InGaSeTe in R3m, +2.4% equibiaxial strain in (0001), other strain components zero by PBE+D3(BJ) => mean distance to the nearest neighbour 2.669 Å, shortest distance from Ga to its first shell of neighbours 2.637 Å, longest distance from Ga to its first shell of neighbours 2.707 Å